Simulation summary

gallium-doped diamond (Fd-3m, 1.56% of C sites substituted, 2.8×10²¹ cm⁻³), ordered doping, neutral -43m-symmetry centers, lattice parameters constrained to those of the undoped r2SCAN crystal by DFT-r2SCAN (remark: not checked against measurements) => ⟨d$_{NN}$⟩ around Ga 1.782 Å, displacement Δr of Ga relative to the host lattice site 0.00 Å, average first-shell distance around the replaced atom in the undoped lattice 1.541 Å